Calculated properties

Q: What does DFT (LDA) give for rutile TiO2 with 1 Ga for Ti and 1 Cl for O in 16 formula units (lowest arrangement found, stress-free, space group Cm, the ideal rutile cell's axes a ≤ b) (remark: not checked against measurements; the rutile cell can't hold a distortion that may lower it; undoped rutile TiO2 comes out much too soft; includes local shifts around the defects)?
A: The avg. Ti polar shift ∥ a is 0.060 Å, the b component of the average Ti polar displacement is 0.060 Å and the average polar shift of Ti in the c direction is 0.013 Å.

Q: What does DFT (r2SCAN) give for a single O atom inserted into amorphous W₃₆Si₁₄N₅₀ (one supercell, rate-limiting saddle of the lowest-barrier percolating path, Si at 1.64 and 1.66 Å and N at 2.16 Å nearby, without ZPE) (remark: not checked against measurements; for H in metallic glasses such barriers are mostly above the measured ones; a learned potential made the glass)?
A: The diffusivity activation energy (Ea) is 4.21 eV.

Task: estimate the hybrid DFT (HSE06) result for an As vacancy near the interface of pseudomorphic Al0.25Ga0.75As on GaAs(001) (3.5 Å into the GaAs from interface 1, at a site bonded to 4 Ga) (remark: one site in one model; a metastable level; this method missed its lab check).
Answer: +1/0 trap level above the Al₀.₂₅Ga₀.₇₅As valence band edge 0.89 eV, energy from the +1/0 defect transition level up to the Al₀.₂₅Ga₀.₇₅As CBM 0.68 eV, 0/-1 trap level above the GaAs valence band edge 0.60 eV, energy from the 0/-1 defect transition level up to the GaAs CBM 0.65 eV, 0/-1 trap level above the Al₀.₂₅Ga₀.₇₅As valence band edge 0.74 eV and energy from the 0/-1 defect transition level up to the Al₀.₂₅Ga₀.₇₅As CBM 0.83 eV

Q: What does HSE06 on r²SCAN geometries give for an O atom (bonded to 2 In and 2 Zn; 3.16 Å from the defect) at interstitial H (charge -1; as H on metal; nearest metals Zn at 1.7 Å, Zn at 1.7 Å, Zn at 2.9 Å, Zn at 3.1 Å and Zn at 3.2 Å) in amorphous In-Zn oxide (In:Zn = 1:5) (remark: such values missed their lab check; a learned potential made the glass; usually not the lowest form at this charge; the sign means little, as η is near 1)?
A: The ¹⁷O quadrupole coupling C_Q (eQV_zz/h) is 2.61 MHz.

Q: What does LC-ωPBE-D3(BJ)/SMD//B3LYP-D4 with no outer waters give for the aqueous conversion of [Ce(NO3)(H2O)8]³⁺ (tricapped trigonal prismatic, singlet, ligand bound by 1 O) to [Ce(NO3)(H2O)7]³⁺ (capped square antiprismatic, singlet, ligand bound by 2 O) (balanced by liquid water; ligand, in any protonation state: nitrate) (remark: not checked against measurements)?
A: The standard Gibbs energy change (ΔG°, 25 °C) is -20.8 kJ mol⁻¹.

Task: estimate the DFT (r2SCAN) result for Zr-for-Ti substitution in amorphous Ti₃₈B₂₅N₃₇ (arithmetic mean over sites) (remark: not checked against measurements; a learned potential made the glass).
Answer: site-substitution energy against elemental bulk Zr and Ti 0.40 eV

Q: What does hybrid DFT (HSE06) give for Cr incorporated on the Al sublattice (Cr_Al) in tetragonal ordered In₀.₅Al₀.₅P (No. 115) (remark: this method missed its lab check on levels)?
A: The E_ZPL (electron capture, initial charge 0) is 1.39 eV, the lattice reorganization energy λ (e⁻ capture, initial q = 0) is 0.23 eV, the average phonon energy for electron capture in charge state 0 is 37 meV, the Huang–Rhys factor S (lower bound, electron capture, q = 0) is 6.3, the classical barrier for electron capture by multiphonon emission at a center of charge 0 is 1.47 eV and the free-to-bound emission peak (radiative electron capture, initial q = 0) is 1.16 eV.

Task: estimate the RPBE//r²SCAN+rVV10 result for the etch reaction PbF2(s) + 2 CH4(g) → Pb(CH3)2(g) + 2 HF(g) of PbF₂ (bulk) (Fm-3m) (remark: only r2SCAN+rVV10 has a lab check's verdict).
Answer: energy of the overall reaction per atom removed 4.49 eV

Q: What does hybrid DFT (HSE06) give for interstitial Cl in amorphous In-Ga-Zn-O with an In:Ga:Zn atomic ratio of 4:2:3 (at a site where it rests at charge -1 as a chloride ion, with Cl bonded to Zn at 2.62 Å, In at 2.71 Å, Zn at 2.78 Å, In at 2.82 Å, In at 2.82 Å, Fermi level at the conduction band minimum, against ½Cl2) (remark: a learned potential made the glass; not checked against measurements; one site in one model; includes a lasting rearrangement of the glass)?
A: The formation energy in charge state -1 is -1.37 eV.

Task: estimate the HISS + transition-state theory with a kT/h prefactor result for a regular arsenic-arsenic bond near the interface of Al₂O₃ with the arsenic-terminated (001) face of GaAs (1.5 Å into the GaAs from interface 2, the lower As-terminated (001) face of GaAs against Al2O3, total charge +1, reaction: among the atoms of As-H-As, a step that breaks As-H, As-As and O-Al and forms As-As, As-Al and O-H) (remark: one path at one site in one model; a more direct path may be much lower; an end point may not be fully relaxed; more than one step, with one saddle converged; not checked against measurements).
Answer: log₁₀ of the forward reaction rate (s⁻¹) including zero-point energy at 125 °C -21.4 and log₁₀ of the forward reaction rate (s⁻¹) including zero-point energy at 400 °C -7.1

Q: What does HSE06 on r²SCAN geometries give for an O atom (bonded to 2 In and 1 Ga; 3.40 Å from the defect) at interstitial H (charge -1; as H on metal; nearest metals Ga at 1.5 Å, In at 2.3 Å, Ga at 3.2 Å, In at 3.3 Å and Ga at 3.3 Å) in amorphous oxide of In and Ga in the atomic ratio 1:1 (remark: such values missed their lab check; a learned potential made the glass; usually not the lowest form at this charge)?
A: The ¹⁷O quadrupole coupling C_Q (eQV_zz/h) is 5.13 MHz.

Task: estimate the rev-vdW-DF2//r²SCAN+rVV10 result for the ligand transfer F* + B(NMe2)3 → NMe2* + BF(NMe2)2, which hands NMe2 to a top Zn atom (originally bonded to 4 F and 1 O) on fluorinated wurtzite ZnO(10-10), with 11.9 F per nm² (1.34 nm² cell) (remark: not checked against measurements; its electronic state is in doubt; the surface is metastable, as it has a lower form).
Answer: adsorption energy of the unreacted molecule (negative = exothermic) -0.92 eV